Compound; Space group; Case; Theory; Result
C9LaW8; R3m, rhombohedral; closely spaced dopants; r2SCAN; "density of states within about 0.4 eV of the Fermi energy 0.286 states/eV per atom; pair interaction energy (negative = attractive) -3.444 eV"
LaNi4Ge2; I4/mcm; Gd substituting for La, 1 in 4; r2SCAN; "density of states within about 0.4 eV of the Fermi energy 0.660 states/eV per atom; near-EF spin polarization -1.03 %; total spin moment ms of the cell 7.422 μB; max. atomic spin moment ms 7.139 μB"
TiZn2Al5; P-1; -; r2SCAN+SOC; density of states within about 0.4 eV of the Fermi energy 0.322 states/eV per atom
BiNiO6Sr2; I4/mmm, tetragonal; -; vdW-DF-C09; density of states within about 0.4 eV of the Fermi energy 0.534 states/eV per atom
TaW3S2Se6; Pm; Sb substituting for Se (site 5 of 6), 1 in 12; HSE06+D3(BJ); density of states within about 0.4 eV of the Fermi energy 0.325 states/eV per atom
La8P4SSe2; C2/m, monoclinic; -; rev-vdW-DF2; density of states within about 0.4 eV of the Fermi energy 0.604 states/eV per atom
IrTa8; I4/mmm, tetragonal; neutral antisite iridium on the tantalum sublattice (Ir_Ta) (14-fold site), 27-atom simulation cell; PBEsol; density of states within about 0.4 eV of the Fermi energy 0.827 states/eV per atom
Co2GaSn3; Fmm2, orthorhombic; -; BEEF-vdW; density of states within about 0.4 eV of the Fermi energy 0.750 states/eV per atom
Al6NbNi3Ta2; Cm, monoclinic; -; r2SCAN; density of states within about 0.4 eV of the Fermi energy 0.596 states/eV per atom
Cu2LaSb2Sr; P-3m1, trigonal; potassium-for-lanthanum substitution (K_La), 1 out of 4; HSE12; density of states within about 0.4 eV of the Fermi energy 0.256 states/eV per atom
Ti3MoRu2; P4/mmm; Au substituting for Ru, 1 in 8; LDA; density of states within about 0.4 eV of the Fermi energy 0.694 states/eV per atom
AgAu2Mg3Y3; P-62m, hexagonal; -; HSEsol+SOC; density of states within about 0.4 eV of the Fermi energy 0.611 states/eV per atom